DFT-r2SCAN gives RbAu (rubidium auride) [Pm3̄m, #221] a theoretical widest band gap in the vicinity of the Fermi level of 0.535 eV and a theoretical energy of the lowest unoccupied state relative to the highest occupied state of 0.535 eV.